Computed values

Crystal	Space group	Case	Theory	Density of electronic states g(E) within roughly 0.2 eV on either side of the Fermi level [states/eV per atom]	Spin polarisation near the Fermi level [%]	Highest spin moment of any atom [Bohr magnetons]
(0001) trigonal U2N3 surface	P-3m1	11.3 Å thick film	DFT (r2SCAN)	0.609	99.99	1.608